Computed values

compound	symmetry	case	theory	remark	result	observed
(11$\bar{2}$0) AuCuZr surface	P$\bar{6}$m2	film 11.2 angstroms in thickness	DFT-r2SCAN	-	DOS within ~0.2 eV of E$_F$ 0.881 states/eV per atom	-
LiNbO3-type LiO$_3$Ta	-	Ge dopant on a Li site ($\mathrm{Ge_{Li}}$), 1 of 8 replaced	optB88-vdW	-	calculated widest band gap in the vicinity of the Fermi level 2.302 eV; calculated E$_{LUMO}$ − E$_{HOMO}$ 0.000 eV	undoped LiO3Ta (R3c): band gap = 4.8 eV
BiCl$_6$MgRb	P312	neutral interstitial H atom ($\mathrm{H_{i}}$), relative to the pure elements, supercell of 27 atoms	DFT-r2SCAN	-	E$_{form}$ 1.9 eV	-
(0001) La$_2$Se$_3$ surface	R$\bar{3}$c	film 6.5 angstroms in thickness	DFT-PBEsol	-	electron affinity (EA) 2.7 eV	-
MgZr$_3$	P4/mmm	neutral vacancy on the Zr sublattice ($\mathrm{V_{Zr}}$) (next to 4 Mg and 8 Zr), calculated in a cell of 36 atoms	DFT-r2SCAN	-	DOS within ~0.4 eV of E$_F$ 0.940 states/eV per atom	-
ordered Si$_{0.5}$Ge$_{0.25}$Sn$_{0.25}$	R$\bar{3}$m	B dopant on a Si site ($\mathrm{B_{Si}}$) (next to 3 Ge and 1 Sn), 1 of 16 replaced	DFT-PBEsol	-	DOS within ~0.4 eV of E$_F$ 0.104 states/eV per atom	-
(10$\bar{1}$0) AlCu$_3$La$_2$ surface	P6$_3$/mmc	film 14.4 angstroms in thickness	DFT-r2SCAN	-	specific surface energy 1.0 J/m²	-
Sr2Ag3In4Sn	P-4m2	neutral Ag vacancy (5-fold site), 30-atom cell	DFT-r2SCAN	-	DOS within ~0.4 eV of E$_F$ 0.418 states/eV per atom	-
BiLa$_2$SbTe$_2$	P$\bar{4}$m2	neutral antisite Bi on the Te sublattice ($\mathrm{Bi_{Te}}$), calculated in a cell of 24 atoms	r2SCAN+D3(BJ)-ATM	doubtful: the moment doesn't fit the electron count, so bands are partly filled on this k-mesh	total magnetic moment per cell 0.660 Bohr magnetons; maximum local spin moment 0.274 Bohr magnetons	-
(100) GaIr$_2$SiY surface	P4/nmm	film 4.1 angstroms in thickness	HSE12s	doubtful	DOS within ~0.2 eV of E$_F$ 0.278 states/eV per atom	-
BiInSb$_2$Se$_6$	Cm	two-dimensional structure, 1-layer-thick film	rVV10	doubtful	electron affinity (EA) 5.0 eV	-
Hf4NbC5	C2/m	neutral C vacancy (site 1 of 3), 30-atom cell	TM	-	DOS within ~0.4 eV of E$_F$ 0.225 states/eV per atom	-
TiTaMoRh	F-43m	(110) surface, 4.4 Å film	optB88-vdW	-	work function 4.2 eV	-
AsCs$_4$I	R$\bar{3}$m	-	DFT-PBEsol	-	DOS within ~0.4 eV of E$_F$ 0.592 states/eV per atom	-
PdPtSi	Pm	As dopant on a Si site ($\mathrm{As_{Si}}$) (site 3 of 3), 1 of 12 replaced	DFT-HSE06	-	substitutional energy 1.4 eV	-
(111) Ir$_3$Ru surface	Pm$\bar{3}$m	film 8.8 angstroms in thickness	TM	-	work function 5.4 eV	-
SrAu2Cu	R-3m	(10-10) surface, 10.2 Å film	r2SCAN+SOC	-	DOS within ~0.2 eV of E$_F$ 0.322 states/eV per atom	-
TaNb2VN4	P-6m2	neutral Nb-on-V antisite, 32-atom cell	r2SCAN+rVV10	-	DOS within ~0.4 eV of E$_F$ 0.128 states/eV per atom	-
RuPt3Cu2Al2	Fmmm	-	BEEF-vdW	doubtful: the cell and its end members may not have kept one structure	mixing energy relative to Pt$_2$CuAl and Ru$_2$CuAl in the P4/mmm structure 20.73 meV per atom	-
YScSi	I4/mmm	-	AM05	doubtful: it includes the strain energy of another functional's geometry	formation enthalpy -0.7 eV atom⁻¹	-
Mo$_3$V$_2$	R$\bar{3}$m	neutral vacancy on the Mo sublattice ($\mathrm{v_{Mo}}$) (next to 2 Mo and 6 V), calculated in a cell of 35 atoms	DFT-r2SCAN	-	average outward breathing displacement of the defect's nearest neighbours -0.047 angstrom; maximum displacement of a host atom from its unrelaxed position 0.066 angstrom	-
NiYb	Pnma	-	PET-OMat-S (machine-learned potential)	doubtful: it relaxed to a cell whose proportions differ from the given one's by over 8%	average volume per atom 19 Å3/atom	-
Ru2RhCoAl4	R3m	(11-20) surface, 4.2 Å film	r2SCAN+SOC	doubtful: it includes the strain energy of another functional's geometry	specific surface energy 2.4 J/m²	-
Hg$_2$STe$_2$Zn	I$\bar{4}$m2	-	HSEsol	-	CBM effective mass 0.04 m₀	-
Ni3Ga2Al	P4/mmm	-	HSE12	-	calculated band gap E$_g$ 0.0 eV	-
ordered Zr$_{0.25}$Ti$_{0.75}$CoNiZn	I222	-	DFT-PBEsol	-	formation enthalpy -0.4 eV atom⁻¹	-
Au$_2$Hf$_2$In	P4$_2$/mnm	-	PET-OMat-S (machine-learned potential)	-	average volume per atom 20 Å3/atom	-
B20 NiSi	P213	-	WC	-	DOS within ~0.4 eV of E$_F$ 0.352 states/eV per atom	-
(010) AsPRh surface	P2$_1$/c	film 11.8 angstroms in thickness	SCAN+rVV10	-	electron affinity (EA) 5.1 eV	-
OZr$_2$	-	(010) slab, thickness of about 8 Å, with substitution of the outermost Zr by Ti	DFT-PBEsol	-	mean nearest-neighbour (NN) spacing 2.166 angstrom; height difference Δz between the highest and lowest atoms 6.698 angstrom; minimum distance d$_{min}$ from a substitution site to any atom in the rest of the slab 2.039 angstrom	-
(100) BiGePd surface	C2/m	film 13.1 angstroms in thickness	DFT-PBEsol	-	specific surface energy 0.6 J/m²	-
GeO$_8$Zr$_3$	I$\bar{4}$2m	Sr dopant on a Zr site ($\mathrm{Sr_{Zr}}$) (8-fold site), 1 of 6 replaced	DFT-HSE06	-	calculated widest band gap in the vicinity of the Fermi level 4.356 eV; calculated E$_{LUMO}$ − E$_{HOMO}$ 0.659 eV; total magnetic moment per cell 2 Bohr magnetons; maximum local spin moment 0.376 Bohr magnetons	-